Simulation summary

When YZn2O6 (space group P-31m) (on the lattice of YMn2O6) is calculated with TPSS (remark: doubtful: the cells may be in different spin or electronic states, so their differences needn't come from the stated change), the density of electronic states g(E) within roughly 0.2 eV on either side of the Fermi level is 1.236 states/eV per atom. When PbCd2SnTe4 (space group Pmmm) is calculated with GGA-PBEsol, the density of electronic states g(E) within roughly 0.2 eV on either side of the Fermi level is 0.200 states/eV per atom.